{"formula": "WTaS3Se", "sg": "P3m1", "case": "Se-site Sb, 1 in 4", "xc": "r2SCAN+D3(BJ)", "D(E) averaged from about 0.4 eV below to about 0.4 eV above EF [states/eV per atom]": 0.526}
{"formula": "BiGaNi2", "sg": "Pmn21", "case": "(100) face, 8.1 Å film", "xc": "vdW-DF-C09", "remark": "doubtful: it includes the strain energy of another functional's geometry", "surface energy [J/m^2]": 1.47}
{"formula": "monoclinic gallium sesquiselenide", "xc": "PBE0@PBE", "calculated largest spacing between adjacent energy levels near the Fermi level [eV]": 2.852, "calculated energy separation between the highest filled and lowest empty states [eV]": 2.852, "lab value": "band gap = 1.98 eV (β, 300 K, electrical)"}
{"formula": "Zn2Mg2S3Se", "sg": "P3m1", "xc": "DFT-PBEsol", "heat of formation [eV/atom]": -1.07}